DFT results

r2SCAN predicts that RhSn2 [Cmce] (at 300 K) has a median mean free path of heat carriers of 28 nm, a median speed of heat-carrying phonons of 2.2 km s⁻¹ and a median relaxation time of heat-carrying phonons of 9.8 ps.

r²SCAN+rVV10 predicts that Ba3YScS6 [R-3c] (at 300 K) has a median mean free path of heat carriers of 34 nm, a median speed of heat-carrying phonons of 2.5 km s⁻¹ and a median relaxation time of heat-carrying phonons of 12 ps.

r²SCAN+rVV10 predicts that copper indium telluride (CuInTe2) [Pmn2_1] (for T = 300 K) has a median mean free path of heat carriers of 110 nm, a median speed of heat-carrying phonons of 1.7 km s⁻¹ and a median relaxation time of heat-carrying phonons of 65 ps.

r2SCAN gives Ca3Lu4O9 [R3] (for T = 300 K) a median mean free path of heat carriers of 55 nm, a median speed of heat-carrying phonons of 2.8 km s⁻¹ and a median relaxation time of heat-carrying phonons of 14 ps.

r2SCAN predicts that CuMg2(PO4)2 [P-1] (at 600 K) has a median mean free path of heat carriers of 18 nm, a median speed of heat-carrying phonons of 3.3 km s⁻¹ and a median relaxation time of heat-carrying phonons of 4.8 ps.

r2SCAN gives Cr2HfS4 [C2/m] (for T = 600 K) a median mean free path of heat carriers of 13 nm, a median speed of heat-carrying phonons of 2.7 km s⁻¹ and a median relaxation time of heat-carrying phonons of 4.1 ps.

r2SCAN predicts that olivine-type Mg2SnS4 (for T = 600 K) has a median mean free path of heat carriers of 15 nm, a median speed of heat-carrying phonons of 2.7 km s⁻¹ and a median relaxation time of heat-carrying phonons of 5.4 ps.

r2SCAN gives V4Fe2Si5 [Ibam] (for T = 600 K) a median mean free path of heat carriers of 20 nm, a median speed of heat-carrying phonons of 4.2 km s⁻¹ and a median relaxation time of heat-carrying phonons of 4.7 ps.

r²SCAN+U gives Rh2O3(II)-type Fe2O3 [Pbcn] (at 300 K) a median mean free path of heat carriers of 40 nm, a median speed of heat-carrying phonons of 3.9 km s⁻¹ and a median relaxation time of heat-carrying phonons of 8.5 ps.

r2SCAN predicts that CaGe4O9 [C2] (for T = 300 K) has a median mean free path of heat carriers of 24 nm, a median speed of heat-carrying phonons of 3.2 km s⁻¹ and a median relaxation time of heat-carrying phonons of 7.4 ps.

r²SCAN+U gives ZnNi3O7 [R-3] (for T = 600 K) a median mean free path of heat carriers of 58 nm, a median speed of heat-carrying phonons of 4.0 km s⁻¹ and a median relaxation time of heat-carrying phonons of 14 ps.

r2SCAN gives RbYO2 [R-3m] (for T = 600 K) a median mean free path of heat carriers of 5.9 nm, a median speed of heat-carrying phonons of 3.1 km s⁻¹ and a median relaxation time of heat-carrying phonons of 2.5 ps.